First-principles data

Ca3NbON3 in R3m, temperature: 600, bands: hse06, doping: 21 by Boltzmann transport at a constant relaxation time (r²SCAN's bands fitted to HSE06's, with spin-orbit coupling) => S (n-type, 10²¹ cm⁻³, 600 K, constant τ) -140 μV/K, conductivity effective mass m*_c at 600 K for an electron concentration of 10²¹ cm⁻³ 0.98 m0, Fermi surface complexity factor at an electron concentration of 10²¹ cm⁻³ and 600 K 4.8, maximum n-type power factor at 600 K (τ = 10 fs) 56.6 μW/(cm K²), n-type PF_max (best axis, 600 K, τ = 10 fs) 65.1 μW/(cm K²), peak σS² along the most favorable axis relative to σS² along the least favorable axis at equal n-type doping (600 K) 1.6
trigonal Li₂P₂Th in P3̄m1, temperature: 600, doping: 21 by a constant relaxation time in r²SCAN with spin-orbit coupling => S (n-type, 10²¹ cm⁻³, 600 K, constant τ) -126 μV/K, Seebeck coefficient at 600 K and a hole concentration of 10²¹ cm⁻³ in the constant relaxation time approximation 200 μV/K
HfS2 in P63mc, temperature: 600, doping: 21 by a constant relaxation time in r²SCAN with spin-orbit coupling => S (n-type, 10²¹ cm⁻³, 600 K, constant τ) -146 μV/K, Seebeck coefficient at 600 K and a hole concentration of 10²¹ cm⁻³ in the constant relaxation time approximation 105 μV/K
β-O₂Pt in Pnnm, temperature: 600, doping: 21 by a constant relaxation time in r²SCAN => S (n-type, 10²¹ cm⁻³, 600 K, constant τ) -237 μV/K, Seebeck coefficient at 600 K and a hole concentration of 10²¹ cm⁻³ in the constant relaxation time approximation 226 μV/K
CsNbBr6 in F-43m, temperature: 600, doping: 21 by a constant relaxation time in r²SCAN with spin-orbit coupling => S (n-type, 10²¹ cm⁻³, 600 K, constant τ) -168 μV/K, Seebeck coefficient at 600 K and a hole concentration of 10²¹ cm⁻³ in the constant relaxation time approximation 164 μV/K
Sr2AlVO6 in Fm-3m, temperature: 600, bands: hse06, doping: 21 by Boltzmann transport at a constant relaxation time (r²SCAN's bands fitted to HSE06's, with spin-orbit coupling) => S (n-type, 10²¹ cm⁻³, 600 K, constant τ) -190 μV/K, conductivity effective mass m*_c at 600 K for an electron concentration of 10²¹ cm⁻³ 1.67 m0, Fermi surface complexity factor at an electron concentration of 10²¹ cm⁻³ and 600 K 4.3, maximum n-type power factor at 600 K (τ = 10 fs) 61.1 μW/(cm K²), n-type PF_max (best axis, 600 K, τ = 10 fs) 61.1 μW/(cm K²), peak σS² along the most favorable axis relative to σS² along the least favorable axis at equal n-type doping (600 K) 1.0